Calculated properties

We ran DFT-r2SCAN on wurtzite Al0.83Sc0.17N with Ga on 16.7% of the cation sites (stress-free, one quasi-random Al32Sc8Ga8N48 cell) and found that its low-frequency dielectric constant for E ⊥ c, clamped cell is 8.96 and its static dielectric constant along c at fixed strain is 11.05.
When wurtzite Al₀.₇₅Sc₀.₂₅N carrying Zn on the cation sublattice at 2.08% site occupancy and O on the anion sublattice at 2.08% site occupancy (stress-free, Al₃₅Sc₁₂ZnN₄₇O SQS supercell, one configuration) is calculated with DFT-HSE06, the low-frequency dielectric constant for E ⊥ c, clamped cell is 8.96 and the static dielectric constant along c at fixed strain is 11.84.
We ran DFT-r2SCAN on calcium- and zirconium-codoped wurtzite AlN, with 8.33% and 8.33% of cation sites occupied, respectively ((0001) film, -1% epitaxial strain, one Al₄₀Ca₄Zr₄N₄₈ SQS supercell) (remark: not checked against measurements) and found that its low-frequency dielectric constant for E ⊥ c, clamped cell is 8.90 and its static dielectric constant along c at fixed strain is 11.05.
We ran DFT-HSE06 on wurtzite ZnO with 41.7% Be on the cation sublattice (stress-free, Zn₂₈Be₂₀O₄₈ SQS supercell, one configuration) (remark: not checked against measurements) and found that its low-frequency dielectric constant for E ⊥ c, clamped cell is 9.43 and its static dielectric constant along c at fixed strain is 9.56.